1. KNa$_{2}$P (Fm$\bar{3}$m): PET-OMat-S (machine-learned potential) lowest optical-branch frequency at the BZ center (negative for an imaginary mode) 113.3 cm^-1
2. V$_{3}$Mo$_{2}$Rh (1 0 1) surface (P4/mmm), 5.7 Å thin film: PET-OMat-S (machine-learned potential) γ$_{surf}$ 2.69 J/m2
3. Ba$_{3}$Hf$_{2}$O$_{7}$ (I4/mmm): PBEsol+U calculated largest E$_{g}$ near the Fermi energy 3.507 eV, calculated energy separation between the highest filled and lowest empty states 3.507 eV
4. MnNiCu$_{2}$ (1 0 0) surface (I$\bar{4}$m2), 7.2 Å thin film: DFT-PBEsol density of states within about 0.2 eV of the Fermi energy 0.525 states/eV per atom, spin polarization P close to the Fermi level -40.62 %, largest local spin magnetic moment μ$_{spin}$ 3.862 Bohr magnetons